| Compound | Space group | Case | Theory | Remark | Result |
|---|---|---|---|---|---|
| clean Pt(111) surface | - | Cl atom (in Cl4Ta; bonded to Ta, and to Pt of the surface; one of 2 alike) of the adsorbed product of the step TaCl5 → TaCl4* + Cl*, coverage 0.94 per nm² | PBEsol ΔSCF on r2SCAN+rVV10 geometries | not checked against measurements; the program warned about the relaxation's electronic state; the product may have lower forms | ΔEB(Cl 2p3/2) + Φ(adsorbate-free surface), relative to the average over 5 Cl bonded to Ta in gaseous TaCl5 -2.10 eV |
| the transition state of the gas-phase abstraction Ir(EtCp)(CO)2 + H → Ir(cyclo[C(CH2CH2)CHCHCHCH])(CO)2 + H2 | - | doublet path | ωB97X-D3(BJ) | - | interatomic distance R(C-H) of the cleaving bond 1.39 Å; MBO of the breaking C–H bond 0.43; H···H distance (forming bond) 0.93 Å; Mayer bond order of the forming H-H bond 0.56 |
| clean GaN(10-10) | - | reaction B(C2H5)3(g) → B(C2H5)2* + C2H5* (dissociative adsorption; B(C2H5)2 goes to the N atom and C2H5 to the Ga atom) at two top atoms that face each other across a trough (bare Ga and bare N), 1.32 nm² cell | transition-state theory on HSE06-D3(BJ)//r2SCAN+rVV10 | r2SCAN+rVV10 missed its lab check on barriers | log10 of the surface reaction rate constant in s⁻¹, starting from the adsorbed state, at 700 °C 10.4; log10 of the surface reaction rate constant in s⁻¹, starting from the adsorbed state, at 900 °C 10.9; log10 of the surface reaction rate constant in s⁻¹, starting from the adsorbed state, at 1100 °C 11.2 |
| cubic Al3Sc (scandium trialuminide) | Pm-3m | randomly distributed B interstitials, 5.8 per 100 lattice sites | PBEsol | - | typical spacing from one boron atom to the closest other boron atom 3.72 Å; typical nearest-neighbor distance from B to Sc 2.22 Å; typical nearest-neighbor distance from B to Al 2.08 Å; typical spacing from one scandium atom to the closest other scandium atom 3.98 Å; typical nearest-neighbor distance from Sc to Al 2.85 Å; typical spacing from one aluminum atom to the closest other aluminum atom 2.86 Å |
| isolated W adatom on Ta(110) with 25% Cu in the top layer | - | - | PBEsol | the same calculation in r2SCAN+rVV10 missed its lab check on metal adatoms; the added element's arrangement is assumed | adatom adsorption energy E_ads (gas-phase atom as zero, negative if bound) -7.029 eV |
| bare Cu(100) surface | - | ordered monolayer of the phosphonic acid C12H11O3P (R-PO(OH)2 → RPO3H* + ½ H2, R = biphenyl-4-yl), 3.94 molecules per nm², 2 per cell | r2SCAN+rVV10 on rev-vdW-DF2 geometries | this kind of calculation missed its lab check; such changes were mostly too negative | work function change upon coating -1.41 eV |
| the reaction CH2C* → CH2* + C* on D023-ZrAl3(110) | - | - | non-spin-polarized r2SCAN+rVV10//rev-vdW-DF2 in VASP | the same calculation in rev-vdW-DF2 missed its lab check; these minima needn't be the lowest | forward reaction barrier relative to the local minimum directly before the TS 1.214 eV; reverse activation barrier from the local minimum immediately after the transition state 1.328 eV |
| aqueous [Ca(C3H3O4)(H2O)6]⁺ | - | dodecahedral, singlet, ligand bound by 2 carboxyl O, protonated at carboxyl O; ligand, in any protonation state: malonate | B3LYP-D4/C-PCM with no outer waters | - | highest normal-mode frequency (harmonic) 3851 1/cm |
| a-InGaZnO (In:Ga:Zn = 10:1:1) | - | In atom (bonded to 6 O; 3.72 Å from the defect) at interstitial H (charge -1; as H on metal; nearest metals In at 1.7 Å, Zn at 2.2 Å, Ga at 3.0 Å, In at 3.1 Å and In at 3.5 Å) | r2SCAN | not checked against measurements; a learned potential made the glass; usually not the lowest form at this charge; includes a lasting rearrangement of the glass; without the cell's charged background, about 0.2 eV higher per unit of positive charge; with the core hole its sign may differ | initial-state In 1s core-level binding energy shift relative to the In average in the defect-free film 0.69 eV; initial-state In 1s core-level binding energy shift relative to the same atom in the defect-free structure -0.02 eV |
| non-crystalline Ga2O3 | - | O atom (bonded to 3 Ga; 2.64 Å from the defect) at an O vacancy holding one H (charge +1; as H on metal; the missing O was bonded to 3 Ga; nearest metals Ga at 1.6 Å, Ga at 2.8 Å, Ga at 3.0 Å, Ga at 3.1 Å and Ga at 3.3 Å) | r2SCAN | such values missed their lab check; a learned potential made the glass | ¹⁷O quadrupolar coupling constant C_Q 4.96 MHz; EFG asymmetry parameter η 0.55 |
| ZrSiO4 | I41/amd | La on Zr's site next to interstitial H, charge +2, spin 1, about C1 symmetry, nucleus: O with 1 Si at 1.60 Å, 1 Zr at 2.17 Å and 1 La at 2.41 Å, 2.33 Å from the atom with the most spin | r2SCAN on HSE06 geometries | the defect's images may have set the spin's place | oxygen-17 quadrupole coupling constant (QCC) 4.20 MHz; ∫(ρ↑ − ρ↓) dV over the atom's Voronoi cell 0.184 electrons |
| Ni2Si | Pnma | free-standing 0.92 nm thick (010) film, 5 atomic layers, 300 K, current along [001] | r2SCAN | not checked against measurements | ballistic conductance per unit width 6.85 G₀/nm; area-specific ballistic conductance G_bal/A 0.574 ×10¹⁵ S/m²; conductance per unit cross section relative to bulk in the ballistic limit 0.950; conductivity ratio σ/σ_bulk assuming equal, constant relaxation times 0.654 |
| cleavage of the Si–O bond in the Al silicate model cluster SiF3-OAl(OH)2(H2O) by aqueous HF2⁻ | - | 3 further explicit waters, etchant at 1 mol/L, associative path | ωB97M-V/SMD//B3LYP-D4 | this method missed its lab check; the change with temperature is unreliable; another path, with a much lower barrier, may be taken instead; the metal has fewer neighbors than in many solids, so may react far more easily than its film; the metal may hold too few waters; forms with a further bridge, which can be much lower, were left out | maximum Gibbs energy rise from the reactants or any minimum to a later transition state at 80 °C 44.3 kJ/mol; log10 of the Eyring rate constant per bond (s⁻¹) at 80 °C and 1 M etchant 6.3 |
| bare CoSi2(111) slab whose topmost trilayer is Si–Co–Si | - | surface Co atom (bonded to 7 Si, and to Br and Ti of the adsorbate; 0.3 Å below the adsorbate-free surface's top heavy atom) beside reacted TiBr4 (split into Br3Ti (on Co and Si) and Br (on Co and Si)), coverage 0.91 per nm² | r2SCAN ΔSCF on r2SCAN+rVV10 geometries | its lab check passed, but had no case like this; its calibration, in a metal, may not carry over; other products may be lower | Co 2p3/2 binding energy (referenced to the Fermi level, calibrated to one measured line) 778.45 eV |
| Al(N(CH3)2)(EtCp) adsorbed on Al-terminated Ni2Al3(10-11) | - | - | rev-vdW-DF2 | - | shortest adsorbate-surface Al-Al bond length 2.64 Å; shortest C–Al bond length between adsorbate and surface 2.08 Å; shortest N–Al bond length between adsorbate and surface 2.01 Å; maximum C–C bond distance in the adsorbate 1.56 Å; d(Al–C) in the adsorbate 1.99 Å; d(Al–N) in the adsorbate 1.99 Å |
| NH2-functionalized α-cristobalite SiO2(101) (4.9 groups/nm²) | - | O atom (in C4H10AlO; bonded to C and Al; accepting an H bond from N) of the adsorbed product of the step N-H* + AlMe2(OiPr) → N-AlMe(OiPr)* + CH4, coverage 0.61 per nm² | PBEsol ΔSCF on r2SCAN+rVV10 geometries | its lab check passed, but had no case like this; one of several forms of this termination; the surface is metastable, as it has a lower form; the product may have lower forms | O 1s binding energy (referenced to the vacuum level of the adsorbate-free surface, calibrated to one measured line) 535.17 eV; O 1s core-level shift with respect to the substrate line -1.18 eV |
| amorphous In-Ga-Zn oxide (In:Ga:Zn = 2:1:2) | - | In atom (bonded to 4 O at 1.99 to 2.10 Å), defect-free, quenched sample 6 | LAK on r2SCAN geometries | such values missed their lab check, which had only other elements; a learned potential made the glass; the sign means little, as η is near 1 | C_Q (e²qQ/h) of ¹¹⁵In -222 MHz |
| the reaction Al(CH3)2Cl* → Al(CH3)2* + Cl* on Al-terminated θ-CuAl2(001) precovered with 2.2 Me-amd per nm² | - | 1.83 nm² cell, Me-amd: N,N'-dimethylacetamidinate | harmonic transition-state theory on RPBE//rev-vdW-DF2 | the layer has a lower arrangement that the search missed; counts from the reactant's rearranged layer; the top may be too high, as its layer is in a higher form than the reactant's; may be too fast, as any rise to the separated fragments isn't counted | log₁₀ of the reaction probability per gas-surface collision at 300 °C, without blocking by the layer -9.8 |
| monoclinic HfO2 | P21/c | Ba on Hf's site next to Nb on Hf's site, charge 0, spin 1/2, about C1 symmetry, nucleus: O with 2 Hf at 2.00 to 2.06 Å, 1 O at 2.04 Å and 1 Ba at 2.45 Å, 2.04 Å from the atom with the most spin | HSE06 | this charge is never the stable one | ¹⁷O A-tensor eigenvalue of smallest magnitude 4.92 MHz; principal component of A(¹⁷O) with the second-largest magnitude 6.56 MHz; principal component of A(¹⁷O) with the largest absolute value -211 MHz; core-polarization contribution to the ¹⁷O isotropic hyperfine coupling constant 61.9 MHz |
| H-terminated Si0.5Ge0.5(100)-(2×1) with one H per dimer atom | - | etch step (*Ge)2(*SiH)Ge• + NF3(g) → (*Ge)2(*SiH)GeF + NF2(g) (the dangling bond taking F from NF3), 1.22 nm² cell | r2SCAN+rVV10 | one random arrangement of the alloy | new Ge-F bond length in the product 1.77 Å |
| reaction AlCpI* → Al(Cp)* + I* on Al/Cu-terminated η2-CuAl(001) (axes b < c < a) | - | - | r2SCAN+rVV10//rev-vdW-DF2 | the same calculation in rev-vdW-DF2 missed its lab check; an adsorbate has partly split | intrinsic activation energy of the surface step, from the adsorbed reactant 0.54 eV |
| (0001) slab in vacuum with 7 cation layers cleaved from bulk wurtzite GaN (space group P6_3mc) | - | 2×2 cell, with 3 × (OH⁻ added on the positive face and H⁺ added on the negative face), doped with 1 Y for Ga per 35 Å² cell, dopants in the outermost cation layer at the polarization's negative face | one-shot HSE06 on r2SCAN+rVV10 orbitals and geometries | not checked against measurements | solution energy (taking up rock-salt YN and giving off wurtzite GaN) 1.973 eV per Y |
| the reaction MoO2Br2* → MoO2Br* + Br* on Si-terminated tetragonal MoSi2(112) precovered with 6.5 CH3 per nm² | - | 1.24 nm² cell | harmonic transition-state theory on rev-vdW-DF2 | this method missed its lab check on clean surfaces' barriers; the layer has a lower arrangement that the search missed; the saddle has no imaginary mode on a rigid slab; the surface itself rearranges; the layer rearranges into a higher form than its reference, and a lower one may exist; may include a further rebuilding of the surface; may be too fast, as any rise to the separated fragments isn't counted | log₁₀ of the reaction probability per gas-surface collision at 300 °C, without blocking by the layer 0.0 |
| amorphous In-Zn oxide (In:Zn = 1:5) | - | O atom (neighbours Zn at 1.94 Å (which has 4 O), Zn at 1.98 Å (4 O), Zn at 2.02 Å (3 O), Zn at 2.07 Å (4 O); 2.95 Å from the defect) at an O vacancy holding one H (charge +1; as H on metal; the missing O was bonded to 1 In and 3 Zn; nearest metals Zn at 2.0 Å, Zn at 2.2 Å, In at 2.6 Å, Zn at 2.7 Å and Zn at 3.2 Å) | HSE06 ΔSCF on r2SCAN geometries | not checked against measurements; a learned potential made the glass; without the cell's charged background, about 0.2 eV higher per unit of positive charge | O 1s chemical shift in binding energy, referenced to the average of all O sites in the defect-free film -0.04 eV |